Crystal  Functional  Remark  E_m(Cu_Rh–V_Rh) [eV]
bulk diffusion of Cu in fcc Rh  DFT (r2SCAN)  this method missed its lab check  1.65